{"formula": "interstitial O near the interface of amorphous HfO2 on amorphous Al2O3", "case": "5.1 Å into the amorphous Al2O3 from interface 2, bonded to 2 O at charge +2, bonded to 3 Al at charge -2", "xc": "r2SCAN meta-GGA", "remark": "one site in one model; the glass itself may hold the carrier; includes a wider rearrangement of the stack; the defect moves or rebonds away from this site; not converged with the cell's size; the same calculation in HSE06 missed its lab check", "transition level above valence band of amorphous HfO2 (0/-2) [eV]": 0.48}
{"formula": "hydrogen interstitial close to the amorphous HfO2/amorphous SiO2 interface", "case": "z = 3.4 Å into a-SiO2 (z = 0 at interface 1), nearest bonded atoms 1 O at q = +1 and 1 Si at q = -1", "xc": "HISS", "remark": "one site in one model; the same calculation in HSE06 missed its lab check", "transition level above valence band of amorphous HfO2 (+1/-1) [eV]": 4.27}